First-principles data

formula & symmetry & theory & remark & energy of mixing ΔE_mix (reference states: SrFeO3 and LaFeO3, both in space group Pm-3m) [meV/atom] \\
\hline
strontium lanthanum iron oxide (SrLaFe2O6) & Fm-3m & MS-PBEl & doubtful: the cell and its end members may not have kept one structure & -40.22 \\